First-principles data

When a neutral S self-interstitial (Sᵢ) in HgSnS in P1̄ (36-atom simulation cell, with respect to the elemental phases) is calculated with MS0 (remark: doubtful: it includes the strain energy of another functional's geometry), the E_f is 0.4 eV.
When a neutral As monovacancy (V(As)) (site 2 of 3) in Ca₂ScPd₃As₄ in P4̄m2 (40-atom simulation cell, with respect to the elemental phases) is calculated with r²SCAN, the E_f is 0.4 eV.
When a neutral Ti monovacancy (v(Ti)) (site 2 of 2) in Ti₃VC₃ in Cmcm (28-atom simulation cell, with respect to the elemental phases) is calculated with HSE (remark: doubtful: it includes the strain energy of another functional's geometry), the E_f is 7.7 eV.
When a neutral Al vacancy (site 2 of 2) in AlBAs2 in R3m (72-atom cell, from the pure elements) is calculated with r²SCAN (remark: doubtful), the E_f is 1.9 eV.
When a neutral Mg monovacancy (V(Mg)) in Li₂MgMnF₆ in R3 (40-atom simulation cell, with respect to the elemental phases) is calculated with GGA-PBEsol, the E_f is 5.0 eV.
When a neutral Ba monovacancy (V(Ba)) in BaSrFe₂O₆ in P4/mmm (40-atom simulation cell, with respect to the elemental phases) is calculated with GGA-PBEsol (remark: doubtful: two programs disagree under PBEsol), the E_f is 8.2 eV.
When a neutral Ag monovacancy (V(Ag)) (next to 3 Ag and 5 Au) in Ba₂Au₅Ag₅ in Pmmm (24-atom simulation cell, with respect to the elemental phases) is calculated with r²SCAN, the E_f is 0.7 eV.
When a neutral Sn vacancy in Al2SnTe in I-42d (32-atom cell, from the pure elements) is calculated with HSE (remark: doubtful: it includes the strain energy of another functional's geometry), the E_f is 3.2 eV.